formula  symmetry  functional  cell volume per atom [Å³/atom]
Li₃Mn₂Sn₂  Cmmm, orthorhombic  r²SCAN  30